DFT results

(0001) surface of ruthenium, initially bare, with 11.9 chlorine atoms added per square nanometer, recoil ejection of Cl from the surface, 0.76 nm² slab at 0 K, outermost Cl with 1 bond to substrate Ru, launched at 2.976 eV along the outward normal, single run / r2SCAN molecular dynamics / restoring force on Cl at 14.65 fs: 1.51 eV/Å / restoring force on Cl at 28.03 fs: 1.27 eV/Å / restoring force on Cl at 47.21 fs: 0.96 eV/Å / restoring force on Cl at 71.15 fs: 0.52 eV/Å / restoring force on Cl at 97.94 fs: 0.30 eV/Å
β-Si3N4(0001) with 6.0 Cl and 6.0 NH per nm², recoil ejection of Cl from the surface, 1.50 nm² slab at 0 K, outermost Cl with 1 bond to substrate Si, launched at 5.867 eV along the outward normal, single run / r2SCAN molecular dynamics (remark: the fragment may still share charge with the slab where its flight was stopped) / restoring force on Cl at 10.3 fs: 2.67 eV/Å / restoring force on Cl at 20.8 fs: 2.40 eV/Å / restoring force on Cl at 32.8 fs: 1.83 eV/Å / restoring force on Cl at 46.3 fs: 1.24 eV/Å / restoring force on Cl at 64.3 fs: 0.52 eV/Å
initially bare Si(100), with buckled dimers (p(2×2)), then modified (added HCl: 0.8 per nm²), recoil ejection of Cl from the surface, kick along the outward normal to the Cl atom, which has 1 Cl-Si bond to the surface and is outermost, 1.18 nm² cell at 0 K, one trajectory after a recoil of 5.064 eV / r2SCAN molecular dynamics / restoring force on Cl at 10.14 fs: 2.52 eV/Å / restoring force on Cl at 22.36 fs: 2.24 eV/Å / restoring force on Cl at 35.56 fs: 1.77 eV/Å / restoring force on Cl at 53.16 fs: 1.10 eV/Å / restoring force on Cl at 75.16 fs: 0.48 eV/Å
initially bare TiN(100), then modified (N replaced by 3 Cl: 1.4 per nm²), recoil ejection of Cl from the surface, kick along the outward normal to the Cl atom, which has 1 Cl-Ti bond to the surface and is outermost, 0.71 nm² cell at 0 K, one trajectory after a recoil of 4.37 eV / r2SCAN molecular dynamics (remark: the fragment may still share charge with the slab where its flight was stopped) / restoring force on Cl at 10.64 fs: 2.06 eV/Å / restoring force on Cl at 23.6 fs: 1.79 eV/Å / restoring force on Cl at 39.05 fs: 1.15 eV/Å / restoring force on Cl at 55.89 fs: 0.62 eV/Å / restoring force on Cl at 72.73 fs: 0.32 eV/Å